Computed values

MACE-MPA-0 (machine-learned potential) run on VMo3 (P4/mmm) finished: volume = 15.2 Å3/atom
r²SCAN+SOC run on CoB2 (P63/mmc) finished: volume = 7.6 Å3/atom
PET-OMat-S (machine-learned potential) run on CdHg4Zn3Se8 (R3m) finished: volume = 27.9 Å3/atom
AM05 run on Ca3SnSe4 (P4/mmm), at 2 GPa finished: volume = 25.0 Å3/atom
r2SCAN run on Sr2NiCu (R3m) finished: volume = 29.9 Å3/atom
PET-OMat-S (machine-learned potential) run on ScTi2B6 (P6/mmm) finished: volume = 9.0 Å3/atom
PBEsol run on CdSn2ZnO4 (Pm) finished: volume = 15.2 Å3/atom
PET-OMat-S (machine-learned potential) run on NbPd2 (Immm) finished: volume = 16.0 Å3/atom